Simulation summary

- HF(a) → F(a) + H(a) dissociation step on the Ru(0001) facet: rev-vdW-DF2 (remark: this method missed its lab check) ETS − EIS, with the adsorbed reactant as initial state 0.35 eV, ETS relative to the gas-phase reactant 0.13 eV